| crystal | space group | functional | remark | result |
|---|---|---|---|---|
| Y2ScInN4 | C2 | PET-OMat-S (machine-learned potential) | - | polycrystalline shear wave velocity 4.148 km s⁻¹; θ_D^el 574.0 K |
| CoCu2 | P21/m | EAM (force field) | not the ground state | θ_D^el 374.3 K |